First-principles data

With HSE06 hybrid DFT, we obtain for the P_Se + P_Se defect pair, side by side in one Se plane, in free-standing 1L 2H-WSe2 a favored charge state with the Fermi energy at the gap centre of -1 e, a most positive thermodynamically stable charge of 0.00 e and a most negative stable charge state of -2 e.